First-principles data

1. MoZn7 (Fm-3m), interstitial F: r²SCAN (remark: with one Zn atom pushed out of its site) partial atomic volume of a single added F atom 15.6 Å³
2. ZrMoN (P4/nmm), interstitial F: r²SCAN (remark: with one N atom pushed out of its site) partial atomic volume of a single added F atom 7.6 Å³
3. Sc₂Zr₃N₄ (P3̄m1), Fᵢ: r²SCAN (remark: with one N atom pushed out of its site) partial atomic volume of a single added F atom 0.6 Å³
4. GaAl₃O₆ (R3̄), Fᵢ: r²SCAN partial atomic volume of a single added F atom 10.8 Å³, change in the cell's net magnetic moment due to a single fluorine interstitial 1 μ_B
5. Al₂GeO₅ (Pnnm), Fᵢ: r²SCAN partial atomic volume of a single added F atom -0.3 Å³, change in the cell's net magnetic moment due to a single fluorine interstitial 1 μ_B
6. In2AsP (P-4m2), interstitial F: r2SCAN+rVV10 partial atomic volume of a single added F atom 2.5 Å³, change in the cell's net magnetic moment due to a single fluorine interstitial 0.00 μ_B
7. higher manganese silicide Mn₄Si₇, Fᵢ: r²SCAN partial atomic volume of a single added F atom 17.3 Å³, change in the cell's net magnetic moment due to a single fluorine interstitial 1 μ_B
8. SrPr₄Sn₁₅ (P4/mmm), Fᵢ: r²SCAN (remark: 4f moments left out) partial atomic volume of a single added F atom 53.9 Å³, change in the cell's net magnetic moment due to a single fluorine interstitial 0.00 μ_B
9. HgBiAs (P3m1), Fᵢ: r2SCAN+rVV10 partial atomic volume of a single added F atom 39.7 Å³, change in the cell's net magnetic moment due to a single fluorine interstitial 0.00 μ_B
10. wolframite-type ScNbO₄, Fᵢ: r²SCAN partial atomic volume of a single added F atom 0.6 Å³, change in the cell's net magnetic moment due to a single fluorine interstitial 1 μ_B
11. Mn₂Fe(CN)₆ (P3̄1m), Fᵢ: r²SCAN partial atomic volume of a single added F atom -5.5 Å³, change in the cell's net magnetic moment due to a single fluorine interstitial 1 μ_B
12. MgB₇ (Imma), Fᵢ: PBEsol partial atomic volume of a single added F atom 9.4 Å³, change in the cell's net magnetic moment due to a single fluorine interstitial 0.00 μ_B
13. Ni₁₃Pt₂ (P1̄), Fᵢ: r²SCAN partial atomic volume of a single added F atom 6.6 Å³, change in the cell's net magnetic moment due to a single fluorine interstitial 0.69 μ_B
14. Sr₂Pt₄Si₂As (I4̄m2), Fᵢ: r²SCAN partial atomic volume of a single added F atom 20.3 Å³, change in the cell's net magnetic moment due to a single fluorine interstitial 0.00 μ_B
15. Zn₃Te₂Se (Cc), Fᵢ: r2SCAN+rVV10 partial atomic volume of a single added F atom 3.8 Å³, change in the cell's net magnetic moment due to a single fluorine interstitial 0.00 μ_B
16. ScSi₃ (Cmcm), Fᵢ: r²SCAN partial atomic volume of a single added F atom 15.3 Å³, change in the cell's net magnetic moment due to a single fluorine interstitial 0.00 μ_B
17. MgHg₃Te₄ (P4̄3m), Fᵢ: r2SCAN+rVV10 partial atomic volume of a single added F atom -4.3 Å³, change in the cell's net magnetic moment due to a single fluorine interstitial 0.00 μ_B
18. CdBeTe₂ (Pna2₁), Fᵢ: r2SCAN+rVV10 partial atomic volume of a single added F atom 6.8 Å³, change in the cell's net magnetic moment due to a single fluorine interstitial 0.00 μ_B
19. MgCd2Se2S (Cmc21), interstitial F: r2SCAN+rVV10 partial atomic volume of a single added F atom 1.0 Å³, change in the cell's net magnetic moment due to a single fluorine interstitial 0.00 μ_B
20. Hf2MoC3 (P-3m1), interstitial F: r²SCAN partial atomic volume of a single added F atom 15.8 Å³, change in the cell's net magnetic moment due to a single fluorine interstitial 0.00 μ_B